Calculated properties

At the PET-MAD-S 1.6 (machine-learned potential) level, rhombohedral SrGeF (R-3m) (+4.5% shear strain between [1-100] and [11-20]) shows an energy relative to the unstrained cell of 5.292 meV/atom and a shear stress of 1.758 GPa.
According to DFT-PBEsol, orthorhombic Zn2LiGaSe4 (Amm2) has a median energy of the optical transitions of 4.890 eV.